Task: estimate the r2SCAN+rVV10 result for YAuBi (F-43m).
Answer: atomic volume 27 Å³/atom

Task: estimate the DFT-r2SCAN result for rhombohedral B₁₀Ta₄Zr (R3̄m).
Answer: atomic volume 10 Å³/atom

Task: estimate the DFT-r2SCAN result for trigonal BeN₂Zr (P3m1).
Answer: atomic volume 11 Å³/atom

Q: What does DFT-r2SCAN give for orthorhombic CaCu₂ (Imma)?
A: The atomic volume is 18 Å³/atom.

Task: estimate the DFT-r2SCAN result for Rb2CF6 (P-4).
Answer: atomic volume 18 Å³/atom

Task: estimate the DFT-r2SCAN result for orthorhombic InNSr₂ (Cmcm).
Answer: atomic volume 26 Å³/atom

Task: estimate the r2SCAN+rVV10 result for cubic BaPtSbSr (F4̄3m).
Answer: atomic volume 30 Å³/atom

Q: What does DFT-PBE give for tetragonal Ir₂KP₂ (I4/mmm)?
A: The atomic volume is 21 Å³/atom.